Simulation summary

## Ga2O3 in the amorphous phase, Ga atom (neighbours O at 1.82, 1.90, 1.92 and 1.96 Å; H at 1.75 Å; nearest metal Ga at 2.86 Å; 1.75 Å from the defect) at interstitial H (charge 0; as H on metal; nearest metals Ga at 1.8 Å, Ga at 2.2 Å, Ga at 2.6 Å, Ga at 2.8 Å and Ga at 3.4 Å)
r2SCAN results
remark: a learned potential made the glass; this method's Ga and In couplings were 30 to 70% too small in two measured radicals; the isotropic part lacks core polarization; this form is never the stable one in HSE06
A_iso(⁶⁹Ga): -198 MHz
smallest-magnitude principal value of the ⁶⁹Ga hyperfine tensor: -157 MHz
⁶⁹Ga hyperfine coupling Ayy (intermediate-magnitude principal value): -217 MHz
largest-magnitude principal value of the ⁶⁹Ga hyperfine tensor: -220 MHz

## amorphous Ga-Zn oxide (Ga:Zn = 1:1), Ga atom (neighbours O at 1.87, 1.89, 1.91, 1.96 and 2.14 Å; nearest metal Zn at 2.78 Å; 4.55 Å from the defect) at an O vacancy (charge +1; the missing O was bonded to 1 Ga and 3 Zn; nearest metals Ga at 1.9 Å, Zn at 2.5 Å, Zn at 2.6 Å, Zn at 2.7 Å and Ga at 3.6 Å)
HSE06 on r2SCAN geometries results
remark: not checked against measurements; a learned potential made the glass; this method's Ga and In couplings were 30 to 70% too small in two measured radicals; the isotropic part lacks core polarization; this form is never the stable one in HSE06
A_iso(⁶⁹Ga): 71.1 MHz
smallest-magnitude principal value of the ⁶⁹Ga hyperfine tensor: 67.3 MHz
⁶⁹Ga hyperfine coupling Ayy (intermediate-magnitude principal value): 67.8 MHz
largest-magnitude principal value of the ⁶⁹Ga hyperfine tensor: 78.0 MHz

## amorphous oxide with a metal composition of In:Ga:Zn = 2:1:3, Ga atom (neighbours O at 1.78, 1.84 and 1.91 Å; nearest metal In at 3.01 Å; 2.72 Å from the defect) with the most spin in its sphere at an O vacancy (charge +1; the missing O was bonded to 2 In, 1 Ga and 1 Zn; nearest metals In at 2.4 Å, In at 2.4 Å, Zn at 2.5 Å, Ga at 2.7 Å and Ga at 3.2 Å)
r2SCAN results
remark: not checked against measurements; a learned potential made the glass; it may ionize in a larger cell; this method's Ga and In couplings were 30 to 70% too small in two measured radicals; the isotropic part lacks core polarization; this form is never the stable one in HSE06
A_iso(⁶⁹Ga): 833 MHz
smallest-magnitude principal value of the ⁶⁹Ga hyperfine tensor: 787 MHz
⁶⁹Ga hyperfine coupling Ayy (intermediate-magnitude principal value): 795 MHz
largest-magnitude principal value of the ⁶⁹Ga hyperfine tensor: 918 MHz

## amorphous oxide with a metal composition of In:Ga:Zn = 1:1:2, Ga atom (neighbours O at 1.79, 1.82 and 1.84 Å; nearest metal Ga at 2.90 Å; 2.04 Å from the defect) at an O vacancy (charge +1; the missing O was bonded to 2 Ga and 1 Zn; nearest metals Ga at 1.6 Å, Ga at 2.0 Å, Zn at 2.3 Å, Zn at 3.5 Å and Ga at 3.6 Å)
r2SCAN results
remark: not checked against measurements; a learned potential made the glass; this method's Ga and In couplings were 30 to 70% too small in two measured radicals; the isotropic part lacks core polarization; this form is never the stable one in HSE06
A_iso(⁶⁹Ga): 157 MHz
smallest-magnitude principal value of the ⁶⁹Ga hyperfine tensor: 132 MHz
⁶⁹Ga hyperfine coupling Ayy (intermediate-magnitude principal value): 133 MHz
largest-magnitude principal value of the ⁶⁹Ga hyperfine tensor: 208 MHz

## amorphous oxide with a metal composition of In:Ga:Zn = 4:2:3, Ga atom (neighbours O at 1.80, 1.83 and 1.93 Å; nearest metal Zn at 2.78 Å; 1.67 Å from the defect) with the most spin in its sphere at an O vacancy (charge +1; the missing O was bonded to 1 In, 1 Ga and 2 Zn; nearest metals Ga at 1.7 Å, Zn at 2.1 Å, Zn at 2.2 Å, In at 2.4 Å and Zn at 3.5 Å)
r2SCAN results
remark: not checked against measurements; a learned potential made the glass; this method's Ga and In couplings were 30 to 70% too small in two measured radicals; the isotropic part lacks core polarization; this form is never the stable one in HSE06
A_iso(⁶⁹Ga): 1732 MHz
smallest-magnitude principal value of the ⁶⁹Ga hyperfine tensor: 1663 MHz
⁶⁹Ga hyperfine coupling Ayy (intermediate-magnitude principal value): 1667 MHz
largest-magnitude principal value of the ⁶⁹Ga hyperfine tensor: 1867 MHz

## amorphous oxide with a metal composition of In:Ga:Zn = 2:3:1, Ga atom (neighbours O at 1.87, 1.88, 1.96 and 2.12 Å; nearest metal Ga at 2.86 Å; 1.92 Å from the defect) with the most spin in its sphere at an O vacancy (charge +1; the missing O was bonded to 1 In and 2 Ga; nearest metals Ga at 1.9 Å, In at 2.6 Å, Ga at 2.8 Å, In at 3.2 Å and Ga at 3.5 Å)
r2SCAN results
remark: not checked against measurements; a learned potential made the glass; it may ionize in a larger cell; this method's Ga and In couplings were 30 to 70% too small in two measured radicals; the isotropic part lacks core polarization; this form is never the stable one in HSE06
A_iso(⁶⁹Ga): 1927 MHz
smallest-magnitude principal value of the ⁶⁹Ga hyperfine tensor: 1882 MHz
⁶⁹Ga hyperfine coupling Ayy (intermediate-magnitude principal value): 1884 MHz
largest-magnitude principal value of the ⁶⁹Ga hyperfine tensor: 2016 MHz

## amorphous oxide with a metal composition of In:Ga:Zn = 1:3:6, Ga atom (neighbours O at 1.81, 1.81, 1.87 and 1.99 Å; nearest metal Zn at 2.87 Å; 5.68 Å from the defect) at an O vacancy holding one H (charge 0; as H on metal; the missing O was bonded to 1 Ga and 3 Zn; nearest metals Ga at 1.8 Å, Zn at 1.9 Å, Zn at 2.2 Å, Zn at 2.7 Å and Zn at 3.3 Å)
HSE06 on r2SCAN geometries results
remark: not checked against measurements; a learned potential made the glass; this method's Ga and In couplings were 30 to 70% too small in two measured radicals; the isotropic part lacks core polarization; this form is never the stable one in HSE06
A_iso(⁶⁹Ga): 87.0 MHz
smallest-magnitude principal value of the ⁶⁹Ga hyperfine tensor: 62.0 MHz
⁶⁹Ga hyperfine coupling Ayy (intermediate-magnitude principal value): 67.0 MHz
largest-magnitude principal value of the ⁶⁹Ga hyperfine tensor: 131 MHz

## amorphous In-Ga oxide (In:Ga = 1:5), Ga atom (neighbours O at 1.83, 1.91 and 1.91 Å; nearest metal Ga at 3.04 Å; 1.8 Å from the defect) with the most spin in its sphere at an O vacancy (charge +1; the missing O was bonded to 3 Ga; nearest metals Ga at 1.8 Å, Ga at 1.8 Å, Ga at 2.1 Å, Ga at 3.6 Å and Ga at 3.7 Å)
LAK on r2SCAN geometries results
remark: not checked against measurements; a learned potential made the glass; the isotropic part lacks core polarization; this form is never the stable one in HSE06
A_iso(⁶⁹Ga): 2518 MHz
smallest-magnitude principal value of the ⁶⁹Ga hyperfine tensor: 2448 MHz
⁶⁹Ga hyperfine coupling Ayy (intermediate-magnitude principal value): 2449 MHz
largest-magnitude principal value of the ⁶⁹Ga hyperfine tensor: 2658 MHz

## InGaZnO4 in the amorphous phase, Ga atom (neighbours O at 1.81, 1.81 and 1.86 Å; nearest metal Ga at 3.16 Å; 1.88 Å from the defect) with the most spin in its sphere at an O vacancy (charge +1; the missing O was bonded to 2 In and 1 Ga; nearest metals In at 1.7 Å, Ga at 1.9 Å, In at 2.3 Å, Ga at 3.7 Å and Ga at 3.7 Å)
HSE06 on r2SCAN geometries results
remark: not checked against measurements; a learned potential made the glass; this method's Ga and In couplings were 30 to 70% too small in two measured radicals; the isotropic part lacks core polarization; this form is never the stable one in HSE06
A_iso(⁶⁹Ga): 809 MHz
smallest-magnitude principal value of the ⁶⁹Ga hyperfine tensor: 760 MHz
⁶⁹Ga hyperfine coupling Ayy (intermediate-magnitude principal value): 762 MHz
largest-magnitude principal value of the ⁶⁹Ga hyperfine tensor: 905 MHz

## a-In-Ga-O (cation ratio In:Ga = 1:1), Ga atom (neighbours O at 1.83, 1.83 and 1.86 Å; nearest metal Ga at 3.09 Å; 1.72 Å from the defect) at an O vacancy (charge +1; the missing O was bonded to 1 In and 2 Ga; nearest metals Ga at 1.7 Å, In at 1.9 Å, Ga at 2.6 Å, Ga at 3.3 Å and In at 3.4 Å)
r2SCAN results
remark: not checked against measurements; a learned potential made the glass; this method's Ga and In couplings were 30 to 70% too small in two measured radicals; the isotropic part lacks core polarization; this form is never the stable one in HSE06
A_iso(⁶⁹Ga): 801 MHz
smallest-magnitude principal value of the ⁶⁹Ga hyperfine tensor: 747 MHz
⁶⁹Ga hyperfine coupling Ayy (intermediate-magnitude principal value): 749 MHz
largest-magnitude principal value of the ⁶⁹Ga hyperfine tensor: 906 MHz

## amorphous In-Ga-Zn oxide (In:Ga:Zn = 1:4:1), Ga atom (neighbours O at 1.85, 1.85, 1.88 and 1.88 Å; nearest metal Ga at 3.02 Å; 2.41 Å from the defect) at an O vacancy holding two H (charge +1; as two H on metals; the missing O was bonded to 3 Ga and 1 Zn; nearest metals Ga at 1.8 Å, Ga at 2.0 Å, Ga at 2.4 Å, Zn at 2.5 Å and Ga at 3.5 Å)
LAK on r2SCAN geometries results
remark: a learned potential made the glass; the structure isn't a minimum in HSE06; the isotropic part lacks core polarization; this form is never the stable one in HSE06
A_iso(⁶⁹Ga): -19.2 MHz
smallest-magnitude principal value of the ⁶⁹Ga hyperfine tensor: -18.6 MHz
⁶⁹Ga hyperfine coupling Ayy (intermediate-magnitude principal value): -19.3 MHz
largest-magnitude principal value of the ⁶⁹Ga hyperfine tensor: -19.7 MHz

## amorphous In-Ga-Zn oxide (In:Ga:Zn = 2:1:2), Ga atom (neighbours O at 1.89, 1.90 and 1.91 Å; nearest metal Zn at 3.02 Å; 1.78 Å from the defect) with the most spin in its sphere at an O vacancy (charge +1; the missing O was bonded to 3 In and 1 Ga; nearest metals Ga at 1.8 Å, In at 2.4 Å, In at 2.4 Å, In at 2.5 Å and Ga at 3.6 Å)
r2SCAN results
remark: not checked against measurements; a learned potential made the glass; this method's Ga and In couplings were 30 to 70% too small in two measured radicals; the isotropic part lacks core polarization; this form is never the stable one in HSE06
A_iso(⁶⁹Ga): 2283 MHz
smallest-magnitude principal value of the ⁶⁹Ga hyperfine tensor: 2212 MHz
⁶⁹Ga hyperfine coupling Ayy (intermediate-magnitude principal value): 2214 MHz
largest-magnitude principal value of the ⁶⁹Ga hyperfine tensor: 2422 MHz

## a-Ga-Zn-O (cation ratio Ga:Zn = 1:5), Ga atom (neighbours O at 1.80, 1.81 and 1.87 Å; nearest metal Ga at 2.67 Å; 1.4 Å from the defect) at an O vacancy (charge +1; the missing O was bonded to 2 Ga and 1 Zn; nearest metals Ga at 1.4 Å, Ga at 1.7 Å, Zn at 2.6 Å, Zn at 3.1 Å and Zn at 3.2 Å)
HSE06 on r2SCAN geometries results
remark: not checked against measurements; a learned potential made the glass; the structure isn't a minimum in HSE06; this method's Ga and In couplings were 30 to 70% too small in two measured radicals; the isotropic part lacks core polarization; this form is never the stable one in HSE06
A_iso(⁶⁹Ga): 657 MHz
smallest-magnitude principal value of the ⁶⁹Ga hyperfine tensor: 593 MHz
⁶⁹Ga hyperfine coupling Ayy (intermediate-magnitude principal value): 597 MHz
largest-magnitude principal value of the ⁶⁹Ga hyperfine tensor: 780 MHz

## a-In-Ga-O (cation ratio In:Ga = 2:1), Ga atom (neighbours O at 1.83, 1.85 and 1.88 Å; H at 1.60 Å; nearest metal Ga at 3.10 Å; 1.6 Å from the defect) at an O vacancy holding one H (charge 0; as H on metal; the missing O was bonded to 2 In and 2 Ga; nearest metals Ga at 1.9 Å, Ga at 2.1 Å, In at 2.2 Å, In at 2.6 Å and Ga at 3.4 Å)
r2SCAN results
remark: not checked against measurements; a learned potential made the glass; it may ionize in a larger cell; this method's Ga and In couplings were 30 to 70% too small in two measured radicals; the isotropic part lacks core polarization; this form is never the stable one in HSE06
A_iso(⁶⁹Ga): 356 MHz
smallest-magnitude principal value of the ⁶⁹Ga hyperfine tensor: 340 MHz
⁶⁹Ga hyperfine coupling Ayy (intermediate-magnitude principal value): 341 MHz
largest-magnitude principal value of the ⁶⁹Ga hyperfine tensor: 387 MHz

## a-Ga-Zn-O (cation ratio Ga:Zn = 5:1), Ga atom (neighbours O at 1.85, 1.85, 1.86 and 1.87 Å; nearest metal Ga at 2.75 Å; 4.58 Å from the defect) at an O vacancy (charge +1; the missing O was bonded to 3 Ga; nearest metals Ga at 1.7 Å, Ga at 1.7 Å, Ga at 1.9 Å, Ga at 3.2 Å and Zn at 3.3 Å)
r2SCAN results
remark: not checked against measurements; a learned potential made the glass; this method's Ga and In couplings were 30 to 70% too small in two measured radicals; the isotropic part lacks core polarization; this form is never the stable one in HSE06
A_iso(⁶⁹Ga): 87.2 MHz
smallest-magnitude principal value of the ⁶⁹Ga hyperfine tensor: 84.7 MHz
⁶⁹Ga hyperfine coupling Ayy (intermediate-magnitude principal value): 84.9 MHz
largest-magnitude principal value of the ⁶⁹Ga hyperfine tensor: 92.0 MHz

## a-Ga-Zn-O (cation ratio Ga:Zn = 2:1), Ga atom (neighbours O at 1.83, 1.88 and 1.90 Å; H at 1.84 Å; nearest metal Ga at 2.75 Å; 1.64 Å from the defect) at an O vacancy holding one H (charge 0; as H on metal; the missing O was bonded to 3 Ga; nearest metals Ga at 1.6 Å, Ga at 1.9 Å, Ga at 2.1 Å, Ga at 3.6 Å and Ga at 3.6 Å)
LAK on r2SCAN geometries results
remark: not checked against measurements; a learned potential made the glass; the isotropic part lacks core polarization; this form is never the stable one in HSE06
A_iso(⁶⁹Ga): 967 MHz
smallest-magnitude principal value of the ⁶⁹Ga hyperfine tensor: 923 MHz
⁶⁹Ga hyperfine coupling Ayy (intermediate-magnitude principal value): 929 MHz
largest-magnitude principal value of the ⁶⁹Ga hyperfine tensor: 1050 MHz